Ir3Zn [P4/mmm] was studied in vdW-DF-cx, where its lowest zone-centre optic mode frequency (negative when imaginary) equals 104.1 cm-1.
Within DFT-r2SCAN, LiScSTe [P3m1] (in the LiLuSTe lattice) is found to have a lowest zone-centre optic mode frequency (negative when imaginary) of 107.5 cm-1.
CsLiMnTe2 [I-4m2] ((001) in-plane biaxial strain of -0.8%) was studied in SevenNet-0 (machine-learned potential) (remark: not the ground state), where its lowest zone-centre optic mode frequency (negative when imaginary) equals 32.60 cm-1.
InSbO3 [R3m] (4.5 GPa) was studied in DFT-r2SCAN, where its lowest zone-centre optic mode frequency (negative when imaginary) equals 156.9 cm-1, its orientationally averaged electronic relative permittivity ε_r,∞ equals 4.202 and its n_∞ (orientational average) equals 2.050.
BaCuAs [P-6m2] was studied in DFT-r2SCAN, where its lowest zone-centre optic mode frequency (negative when imaginary) equals 97.14 cm-1.
Within DFT-r2SCAN, Fe2RuGa3 [P4/mmm] (remark: doubtful: it relaxed to a cell whose proportions differ from the given one's by over 8%) is found to have a lowest zone-centre optic mode frequency (negative when imaginary) of 85.21 cm-1.
Within DFT-HSE06, Cr3MnAl2 [P4mm] is found to have a lowest zone-centre optic mode frequency (negative when imaginary) of 163.6 cm-1.
Within PET-MAD-S 1.6 (machine-learned potential), CaRh2GaSi [I4mm] (5 GPa) is found to have a lowest zone-centre optic mode frequency (negative when imaginary) of 160.3 cm-1.
zirconium ditelluride (ZrTe2) [R-3m] was studied in rVV10, where its lowest zone-centre optic mode frequency (negative when imaginary) equals 94.29 cm-1.
zirconium trisulfide (ZrS3) [P21/m] (uniaxially strained by -2% along [100]) was studied in PET-OMat-S+D3(BJ) (machine-learned potential), where its lowest zone-centre optic mode frequency (negative when imaginary) equals 70.03 cm-1.
Au2Ag3 [I4/mmm] (3 GPa) was studied in EAM (force field), where its lowest zone-centre optic mode frequency (negative when imaginary) equals 78.13 cm-1.
Cd5Sn3Se8 [R-3m] (+3% biaxial strain parallel to (0001), zero out-of-plane strain) was studied in PET-OMat-S (machine-learned potential), where its lowest zone-centre optic mode frequency (negative when imaginary) equals -53.78 cm-1.
Within DFT-PBEsol, CoNi2Ag [R-3m] is found to have a lowest zone-centre optic mode frequency (negative when imaginary) of 71.62 cm-1.
Within DFT-r2SCAN, MoPd4 [I4/m] ((001) in-plane biaxial strain of +2%) is found to have a lowest zone-centre optic mode frequency (negative when imaginary) of 135.7 cm-1.
Ca6SnS8 [Fm-3m] was studied in DFT-r2SCAN, where its lowest zone-centre optic mode frequency (negative when imaginary) equals 100.8 cm-1.
Within DFT-PBEsol, ordered MgS0.5Te0.5 [I-42d] (1 GPa) is found to have a lowest zone-centre optic mode frequency (negative when imaginary) of 60.39 cm-1, an orientation-averaged phonon thermal conductivity at 300 K of 5.733 W/m-K, an in-plane (⊥ c) lattice thermal conductivity at 300 K of 5.807 W/m-K, a lattice contribution to the c-axis thermal conductivity at 300 K of 5.585 W/m-K and a mean κ_lat of the monoisotopic crystal at T = 300 K of 5.902 W/m-K.
Within DFT-PBEsol, Sn2PbSi [I-42d] (-1% uniaxial strain along [110]) is found to have a lowest zone-centre optic mode frequency (negative when imaginary) of 28.43 cm-1.
Within DFT-PBEsol, Al3PAs2 [P63mc] (-2% uniaxial strain along [1-100]) is found to have a lowest zone-centre optic mode frequency (negative when imaginary) of 43.40 cm-1, an orientation-averaged phonon thermal conductivity at 300 K of 37.12 W/m-K, an in-plane (⊥ c) lattice thermal conductivity at 300 K of 41.53 W/m-K, a lattice contribution to the c-axis thermal conductivity at 300 K of 28.30 W/m-K and a mean κ_lat of the monoisotopic crystal at T = 300 K of 37.12 W/m-K.
Ca2RhPt3 [R-3m] was studied in optB88-vdW, where its lowest zone-centre optic mode frequency (negative when imaginary) equals 61.45 cm-1.
Within DFT-HSE06, NbZr2SiC4 [P3m1] is found to have a lowest zone-centre optic mode frequency (negative when imaginary) of 64.18 cm-1.
Within DFT-r2SCAN, SrLuAgSe3 [Cmcm] is found to have a lowest zone-centre optic mode frequency (negative when imaginary) of 37.64 cm-1, an orientationally averaged electronic relative permittivity ε_r,∞ of 6.609 and a n_∞ (orientational average) of 2.571.
Within PET-OMAD-S (machine-learned potential), TiPd2Sn [P4/mmm] is found to have a lowest zone-centre optic mode frequency (negative when imaginary) of 97.98 cm-1.
NiAuAl2 [P3m1] was studied in SevenNet-l3i5 (machine-learned potential), where its lowest zone-centre optic mode frequency (negative when imaginary) equals 61.15 cm-1.
Within MACE-MPA-0 (machine-learned potential), cesium sodium iron chloride double perovskite [Fm-3m] (shear strain of +2.25% between the [001] and [110] directions) is found to have a lowest zone-centre optic mode frequency (negative when imaginary) of 29.77 cm-1.